First-principles data

crystal  symmetry  system  functional  remark  result
ordered In₀.₅Ga₀.₅N  R3m, #160  Pb substituting for Ga, 1 out of 7  PBE  doubtful  total spin magnetic moment of the cell 0.110 μB; highest spin moment of any atom 0.016 μB
NbW₂VO₈  Pmmm, #47  -  PBEsol  doubtful  volume per atom 11 A^3/atom